According to HSE, cubic Cl<sub>3</sub>CsPb in Pm-3m has a calculated minimum vertical gap between the valence and conduction bands of 2.65 eV.
According to r2SCAN+rVV10, SbAsP2 in Cm has a cell volume per atom of 23 Å³/atom.
According to r²SCAN, Lu3Si5H in P-62m has a cell volume per atom of 17 Å³/atom.
At the r²SCAN level, orthorhombic Br<sub>2</sub>GaIn in Pmma shows a r²SCAN mean in-plane hole mass of 0.25 m_e.
According to r²SCAN, orthorhombic S<sub>4</sub>SrTa<sub>2</sub> in Imm2 has a density of 6.51 g/cc.
At the r2SCAN+rVV10 level, hexagonal ClO<sub>6</sub>RbSb<sub>4</sub> in P6/mmm shows a density of 4.45 g/cc, an energy relative to competing phases of 86 meV per atom and an E<sub>coh</sub> of 4.04 eV per atom.
At the r2SCAN+rVV10 level, tetragonal GeSTh in I4/mmm (wavelength: 633, thickness: 10) shows a C* value in CIELAB colour space of 1, a fraction of incident solar radiation absorbed by a flat surface of 52 %, a luminous transmittance in daylight (10 nm film) of 40 %, a bandwidth of hyperbolic dispersion of 0.81 eV and a variation of reflectance R with polarisation at 633 nm of 3 points.
According to HSE, K4Sr2As2O in I4/mmm has a calculated minimum vertical gap between the valence and conduction bands of 1.96 eV.
At the r²SCAN level, tetragonal Au<sub>4</sub>Sc in I4/m shows a density of 15.63 g/cc, an energy relative to competing phases of -37 meV per atom, an E<sub>coh</sub> of 4.10 eV per atom and a N(E<sub>F</sub>) of 0.28 per eV per atom.
According to r²SCAN, tetragonal FLaO has a magnetization M of 0.0 μB/atom.
At the G0W0 from r2SCAN (with r2SCAN's spin-orbit coupling added) level, BaPbF6 in R-3 shows a minimum vertical band gap from one-shot GW with spin-orbit coupling of 7.04 eV and a calculated E<sub>g</sub>,dir − E<sub>g</sub> (G0W0+SOC) of 0.09 eV.
According to HSE, trigonal Cl<sub>6</sub>CoK<sub>2</sub>Li in P-3m1 has a calculated E<sub>g</sub> of 3.3 eV.
According to r²SCAN, tetragonal CaCoN in P4<sub>2</sub>/mmc has a formation enthalpy of -0.7 eV per atom.
At the the Bethe-Salpeter equation (on r2SCAN's bands) level, tetragonal BaF<sub>2</sub>I<sub>2</sub>Sr in P4mm shows a Bethe-Salpeter binding energy E<sub>b</sub> of the first singlet exciton of 0.492 eV, an energy separation from S<sub>1</sub> to the first bright excitonic state of 0.000 meV, a total oscillator strength per unit volume of the lowest-energy bright exciton of 0.28 per nm³, a f<sub>osc</sub> (first bright exciton, optimal polarization) of 0.4 per nm³ and an E(S<sub>1</sub>) − E(T<sub>1</sub>) of 102.8 meV.
At the r²SCAN level, tetragonal CuSeTl in P4/nmm shows a density of 8.27 g/cc, an energy relative to competing phases of 28 meV per atom and an E<sub>coh</sub> of 3.13 eV per atom.
At the the Bethe-Salpeter equation (on r2SCAN's bands, from G0W0's gap) level, Na3PO2S2 in Fmm2 (gap: G0W0) shows a calculated E<sub>opt</sub> (lowest bright exciton, QP gap from G0W0) of 5.11 eV.
At the r2SCAN+rVV10 level, Lu2CdIn4Sn in I4/mmm shows a bandwidth of hyperbolic dispersion of 0.00 eV, a C* value in CIELAB colour space of 3, a CIE L* of 88, a color coordinate a* of -1, a b* color value (+ yellow, − blue) of 3 and a smallest eigenvalue of the plasma frequency tensor of 5.36 eV.
At the HSE level, monoclinic GeTe<sub>6</sub>Ti in C2/m shows a calculated E<sub>g</sub> of 0.0 eV.
At the r2SCAN+rVV10 level, BaMgSb2 in I4/mmm shows a magnetization M of 0.0 μB/atom.
At the r²SCAN level, rhombohedral Cu<sub>2</sub>Li<sub>3</sub>S<sub>3</sub> in R-3m shows a smallest eigenvalue of the plasma frequency tensor of 1.06 eV, a fraction of incident solar radiation absorbed by a flat surface of 65 % and a middle principal plasma frequency normalised by the highest of 1.
At the GGA-PBEsol level, trigonal C<sub>3</sub>Mg<sub>2</sub>O<sub>3</sub>Ti<sub>4</sub> in P-3m1 shows a cell volume per atom of 10 Å³/atom.
At the GGA-PBEsol level, cubic CdLiMgSn in F-43m shows a density of 5.34 g/cc and a N(E<sub>F</sub>) of 0.25 per eV per atom.
According to rev-vdW-DF2, hexagonal TaTe<sub>4</sub>W in P-6m2 has a magnetization M of 0.0 μB/atom.
According to r²SCAN, NaCa(CN2)(N3) in P2/m has a calculated minimum vertical gap between the valence and conduction bands of 3.34 eV.
According to r²SCAN, tetragonal GeK<sub>2</sub>Se<sub>4</sub>Ti in I-42m has a formation enthalpy of -1.1 eV per atom.
At the HSE level, cubic BaNbO<sub>3</sub> shows a density of 6.80 g/cc.
At the rev-vdW-DF2 level, orthorhombic CaH<sub>4</sub>I<sub>2</sub>Si<sub>2</sub> in Fmm2 shows a density of 3.09 g/cc and an energy relative to competing phases of 82 meV per atom.
At the r²SCAN level, Ca2Mg12Sn7 in P-6 shows a magnetization M of 0.0 μB/atom.
At the GGA-PBEsol level, trigonal Mg<sub>3</sub>NNb in P-3m1 shows a density of 3.55 g/cc and a N(E<sub>F</sub>) of 0.41 per eV per atom.
At the r²SCAN level, KTlSe in P4/nmm shows a magnetization M of 0.0 μB/atom.
According to r²SCAN, tetragonal HfZr in P4/mmm has a cell volume per atom of 23 Å³/atom.
According to r²SCAN, Nb2In7C in R-3m has a spectrally averaged (700–1350 nm) volume-normalised absorption of a small nanosphere in water of 1.8 μm² per μm³ and a spectrally averaged (400–700 nm) volume-normalised absorption of a small nanosphere in water of 7.0 μm² per μm³.